* CsNa2SbS4 (I-42m, #121): r2SCAN with spin–orbit coupling energy separation of the spin-split valence bands 10 meV, spin-splitting parameter α of the valence band 0.12 eV Å, spin-orbit-induced spin splitting in the conduction band 0.00 meV
* RaSeS2 (P-42_1m, #113): r2SCAN with spin–orbit coupling energy separation of the spin-split valence bands 0.00 meV, spin-orbit-induced spin splitting in the conduction band 1 meV, spin-splitting parameter α of the conduction band 0.09 eV Å